Mg2Pb5S5Se2 (Cm) | r2SCAN | hole effective mass mh* harmonically averaged over directions: 0.279 m_0
C4Cl3CoO4Si (R3), at 3 GPa | HSE06+D3 (remark: doubtful) | hole effective mass mh* harmonically averaged over directions: 7.799 m_0
B5AlN4P2 (R3), +1% biaxial strain in the (0001) plane | LDA | hole effective mass mh* harmonically averaged over directions: 0.922 m_0
orthorhombic ordered Mg0.5Cd0.5S (Amm2) | PBEsol (remark: doubtful) | hole effective mass mh* harmonically averaged over directions: 0.894 m_0
triclinic P8Se11O (P1) | r2SCAN+D3(BJ) (remark: doubtful) | hole effective mass mh* harmonically averaged over directions: 1.828 m_0
PbH3Br (Cmc21) | rev-vdW-DF2 | hole effective mass mh* harmonically averaged over directions: 1.259 m_0
KCdCO3H (P-6m2), on the lattice of KCdCO3F | r2SCAN | hole effective mass mh* harmonically averaged over directions: 1.445 m_0
cubic C4H12Br4FeP (F-43m), at 1.5 GPa | rVV10 | hole effective mass mh* harmonically averaged over directions: 0.886 m_0 | highest spin moment of any atom: 3.648 μ_B
LaCO (C2/m) | PBEsol (remark: doubtful) | hole effective mass mh* harmonically averaged over directions: 2.113 m_0
XeC2O4F2 (C2/m), at 0.5 GPa | rVV10 (remark: doubtful) | hole effective mass mh* harmonically averaged over directions: 4.330 m_0
monoclinic HfAl2F8 (C2/m) | LDA | hole effective mass mh* harmonically averaged over directions: 2.004 m_0
cubic C4H12Br4FeAs (F-43m) | r2SCAN+D3(BJ) | hole effective mass mh* harmonically averaged over directions: 1.187 m_0 | highest spin moment of any atom: 3.860 μ_B
tetragonal SnCl2F (I4/mmm) | GLLB-SC (remark: doubtful) | hole effective mass mh* harmonically averaged over directions: 0.579 m_0
PbTi2GeO6 (Fm-3m), at 8 GPa | LAK | hole effective mass mh* harmonically averaged over directions: 0.475 m_0
triclinic C18H12N4 (P-1), +3% biaxial strain in the (001) plane | r2SCAN+rVV10 (remark: doubtful) | hole effective mass mh* harmonically averaged over directions: 1.180 m_0
HgMg6Te7 (I-4m2) | r2SCAN | hole effective mass mh* harmonically averaged over directions: 0.600 m_0
orthorhombic Ta3V3N10 (Amm2) | r2SCAN | hole effective mass mh* harmonically averaged over directions: 0.456 m_0
monoclinic C2H4O2SSe (Pc) | rev-vdW-DF2 | hole effective mass mh* harmonically averaged over directions: 1.595 m_0
Li2Si3O7 (Pbcm), +1.6% uniaxial strain along [100] | r2SCAN (remark: doubtful) | hole effective mass mh* harmonically averaged over directions: 4.401 m_0
triclinic C6Al2Cl10N2S4 (P-1), at 1.5 GPa | HISS (remark: doubtful) | hole effective mass mh* harmonically averaged over directions: 3.897 m_0
cubic MgZrCoIn (F-43m) | r2SCAN+rVV10 | hole effective mass mh* harmonically averaged over directions: 1.031 m_0
monoclinic benzene (C6H6) (P21/c), -3% biaxial strain in the (001) plane | HSE06+D3 (remark: doubtful) | hole effective mass mh* harmonically averaged over directions: 2.188 m_0
C17H22B10 (P-1), at 6 GPa | r2SCAN+D4 (remark: doubtful) | hole effective mass mh* harmonically averaged over directions: 2.493 m_0
trigonal MgCd2F6 (P-31m) | mTASK | hole effective mass mh* harmonically averaged over directions: 1.969 m_0
monoclinic BaGe2O5 (C2/m) | r2SCAN | hole effective mass mh* harmonically averaged over directions: 4.402 m_0
Pb3HgZnS5 (R3m) | LDA | hole effective mass mh* harmonically averaged over directions: 0.335 m_0
rhombohedral ordered Sb2S0.5Se1.5Te (R3m), -3% biaxial strain in the (0001) plane, other dimensions held | r2SCAN+D3(BJ) (remark: doubtful: the gap is so narrow that the bands may be inverted) | hole effective mass mh* harmonically averaged over directions: 0.243 m_0
C6FI2N3O6 (C2), at 1 GPa | r2SCAN+D4 | hole effective mass mh* harmonically averaged over directions: 4.241 m_0
cubic LiTiRhGe (F-43m) | HSE06 (remark: doubtful) | hole effective mass mh* harmonically averaged over directions: 0.801 m_0
pyrochlore Ca2Ta2O7, +1.6% uniaxial strain along [111] | PBEsol | hole effective mass mh* harmonically averaged over directions: 1.594 m_0 | strain energy per atom: 2.595 meV per atom | stress along the uniaxial loading direction (positive for tension): 4.278 GPa
orthorhombic C3H5N3O8 (Cmc2_1) | r2SCAN+D3(BJ) (remark: doubtful) | hole effective mass mh* harmonically averaged over directions: 6.247 m_0
monoclinic V2OH2F2 (C2/c), +3.6% shear strain between [010] and [001] | r2SCAN+rVV10 (remark: doubtful) | hole effective mass mh* harmonically averaged over directions: 4.512 m_0